Computed values

Task: estimate the PBEsol on HSE06 geometries result for La on Hf's site next to Sc on Hf's site in HfZrO4 [Pc] (polar orthorhombic phase, Hf and Zr in alternate (001) planes, charge -1, spin 1/2, about C1 symmetry, nucleus: La with 8 O at 2.30 to 2.94 Å, part of the defect, 2.31 Å from the atom with the most spin) (remark: this charge is never the stable one; the isotropic part lacks core polarization).
Answer: isotropic ¹³⁹La hyperfine coupling a 90.5 MHz and axial ¹³⁹La hyperfine coupling b (A∥ = a + 2b) 50.8 MHz

Q: What does hybrid DFT (HSE06) give for Ru on Zr's site in monoclinic ZrO2 [P21/c] (charge -1, spin 1/2, about C1 symmetry, nucleus: Zr with 7 O at 2.05 to 2.29 Å, 3.33 Å from the atom with the most spin) (remark: hardly checked against measurements for such a metal; the isotropic part is numerically unsure by about 3 MHz; the isotropic part lacks core polarization)?
A: The principal ⁹¹Zr hyperfine value (smallest in size) is -7.23 MHz, the principal ⁹¹Zr hyperfine value (middle in size) is -7.43 MHz and the principal ⁹¹Zr hyperfine value (largest in size) is -9.45 MHz.